Task: estimate the HSE06 hybrid DFT result for a Hf atom (bonded to 6 O at 2.02 to 2.35 Å and 1 F at 2.17 Å; bonded to the added F; 2.9 Å into the amorphous HfO2 from the interface) at an O vacancy with added F (charge +1; 1.8 Å into the amorphous HfO2 from the interface) in a stack of amorphous HfO2 on amorphous InGaZn4O7 (remark: one small model of the interface).
Answer: ground-state Hf partial charge from intrinsic atomic orbitals 1.55 e

Q: What does HSE06 hybrid DFT give for a Hf atom (bonded to 1 H at 1.90 Å and 7 O at 2.00 to 2.73 Å; bonded to the added H; 1.1 Å into the amorphous HfO2 from the interface) at interstitial H (charge -1; 0.2 Å into the amorphous HfO2 from the interface) in a stack of amorphous HfO2 film on amorphous Al2O3 (remark: one small model of the interface; includes a wider rearrangement of the stack)?
A: The ground-state Hf partial charge from intrinsic atomic orbitals is 1.46 e.

Task: estimate the HSE06 hybrid DFT result for a Hf atom (bonded to 5 O at 2.00 to 2.63 Å and 1 Hf at 3.24 Å; 1.7 Å from the defect's centre; 1.1 Å into the monoclinic HfO2 from the interface) at an O vacancy (charge 0; 0.7 Å into the monoclinic HfO2 from the interface) in a stack of m-HfO2(001) on a-SiO2 (remark: one small model of the interface).
Answer: ground-state Hf partial charge from intrinsic atomic orbitals 1.27 e

Task: estimate the HSE06 on HSE06+D3(BJ) geometries result for a Hf atom (bonded to 5 O at 1.97 to 2.25 Å and 1 F at 2.07 Å; bonded to the added F; 2.2 Å into the amorphous HfO2 from the interface) at an O vacancy with added F (charge +1; 1.0 Å into the amorphous HfO2 from the interface) in a stack of a-HfO2-coated MoS2 monolayer (remark: one small model of the interface).
Answer: ground-state Hf partial charge from intrinsic atomic orbitals 1.62 e

Task: estimate the HSE06 hybrid DFT result for a Hf atom (bonded to 5 O at 2.02 to 2.11 Å; 3.3 Å from the defect's centre; 3.5 Å into the amorphous HfO2 from the SiO2/HfO2 interface nearest the channel's lower face) at interstitial H (charge +1; 5.2 Å into the amorphous HfO2 from the SiO2/HfO2 interface nearest the channel's lower face) in a stack of HfO2/SiO2 on Si(110) (remark: one small model of the interface; includes a wider rearrangement of the stack).
Answer: ground-state Hf partial charge from intrinsic atomic orbitals 1.58 e

Q: What does HSE06 hybrid DFT give for a Hf atom (bonded to 6 O at 2.00 to 2.19 Å; 2.4 Å from the defect's centre; 3.4 Å into the orthorhombic Hf0.5Zr0.5O2 from the interface) at an O vacancy (charge +2; 4.5 Å into the orthorhombic Hf0.5Zr0.5O2 from the interface) in a stack of interface model of orthorhombic Hf0.5Zr0.5O2(100) on a-SiO2 (remark: one small model of the interface; the alloy is an ordered stand-in)?
A: The ground-state Hf partial charge from intrinsic atomic orbitals is 1.50 e.